First-principles data

| Compound | Symmetry | Case | Theory | Remark | Result |
|---|---|---|---|---|---|
| cubic Bi2CdS4 | Fd-3m | - | r²SCAN+rVV10 | - | mean surface energy of the equilibrium morphology 0.46 J m-2; flatness of the equilibrium crystal habit 1; elongation of the equilibrium morphology 1; sphericity Ψ of the equilibrium particle shape 0.96; ΔEf (5 nm particle) -0.412 eV per atom |
| Sc3As2 | Pnma | - | r²SCAN | - | mean surface energy of the equilibrium morphology 1.18 J m-2; percentage area of the main crystallographic form in the equilibrium habit 22 %; flatness of the equilibrium crystal habit 1.06; elongation of the equilibrium morphology 1.11; sphericity Ψ of the equilibrium particle shape 0.93; ΔEf (5 nm particle) -1.131 eV per atom |
| Lu4Ni3Si3I | P-6m2 | - | r²SCAN | - | mean surface energy of the equilibrium morphology 0.66 J m-2; percentage area of the main crystallographic form in the equilibrium habit 68 %; flatness of the equilibrium crystal habit 4.57; elongation of the equilibrium morphology 1; sphericity Ψ of the equilibrium particle shape 0.66; ΔEf (5 nm particle) -0.745 eV per atom |
| tetragonal Ta19Nb4Pb2 | P4/mmm | - | r²SCAN | - | mean surface energy of the equilibrium morphology 0.83 J m-2; percentage area of the main crystallographic form in the equilibrium habit 76 %; flatness of the equilibrium crystal habit 5.63; elongation of the equilibrium morphology 1; sphericity Ψ of the equilibrium particle shape 0.58; ΔEf (5 nm particle) 0.229 eV per atom |
| cubic Cu3B7O12 | F-43c | - | r²SCAN+U | - | mean surface energy of the equilibrium morphology 0.58 J m-2; percentage area of the main crystallographic form in the equilibrium habit 100 %; flatness of the equilibrium crystal habit 1; elongation of the equilibrium morphology 1; sphericity Ψ of the equilibrium particle shape 0.90; ΔEf (5 nm particle) -2.127 eV per atom |
| orthorhombic CsK2Mg3F9 | Cmcm | - | r²SCAN+rVV10 | - | mean surface energy of the equilibrium morphology 0.34 J m-2; percentage area of the main crystallographic form in the equilibrium habit 62 %; flatness of the equilibrium crystal habit 3.3; elongation of the equilibrium morphology 1.03; sphericity Ψ of the equilibrium particle shape 0.68; ΔEf (5 nm particle) -3.528 eV per atom |
| orthorhombic Ti3Sn8GeO16 | C222 | - | r²SCAN | - | mean surface energy of the equilibrium morphology 0.35 J m-2; percentage area of the main crystallographic form in the equilibrium habit 29 %; flatness of the equilibrium crystal habit 1.04; elongation of the equilibrium morphology 2.72; sphericity Ψ of the equilibrium particle shape 0.82; ΔEf (5 nm particle) -1.982 eV per atom |
| RuOF2 | C2/c | - | r²SCAN | with most of the surface rearranged | mean surface energy of the equilibrium morphology 0.99 J m-2; percentage area of the main crystallographic form in the equilibrium habit 34 %; flatness of the equilibrium crystal habit 1.01 |
| Ti4O4N | I4/m | face: (0 0 1) | r²SCAN | - | mean surface energy of the equilibrium morphology 1.40 J m-2; percentage area of the main crystallographic form in the equilibrium habit 57 %; flatness of the equilibrium crystal habit 1.18; elongation of the equilibrium morphology 1; sphericity Ψ of the equilibrium particle shape 0.85; ΔEf (5 nm particle) -2.639 eV per atom |
| cubic BeTe | F-43m | face: (1 0 0) | r²SCAN+rVV10 | - | mean surface energy of the equilibrium morphology 0.59 J m-2; percentage area of the main crystallographic form in the equilibrium habit 100 %; flatness of the equilibrium crystal habit 1; elongation of the equilibrium morphology 1; sphericity Ψ of the equilibrium particle shape 0.90; ΔEf (5 nm particle) -0.352 eV per atom |
| YZrAs2 | R-3m | - | r²SCAN | - | mean surface energy of the equilibrium morphology 0.73 J m-2; percentage area of the main crystallographic form in the equilibrium habit 100 %; flatness of the equilibrium crystal habit 1; elongation of the equilibrium morphology 1.01; sphericity Ψ of the equilibrium particle shape 0.81; ΔEf (5 nm particle) -1.396 eV per atom |
| Ba3Ag4 | Immm | - | r²SCAN+rVV10 | - | mean surface energy of the equilibrium morphology 0.54 J m-2; percentage area of the main crystallographic form in the equilibrium habit 41 %; flatness of the equilibrium crystal habit 1.44; elongation of the equilibrium morphology 1.05; sphericity Ψ of the equilibrium particle shape 0.90; ΔEf (5 nm particle) -0.089 eV per atom |